| Crystal | Symmetry | System | Theory | Strain energy [meV per atom] | Average in-plane normal stress (+ tensile, − compressive) [GPa] |
|---|---|---|---|---|---|
| Ga5InP3Sb3 | #156 | under biaxial strain of -3% in the (11-20) plane | r2SCAN+D3(BJ) | 19.51 | -3.961 |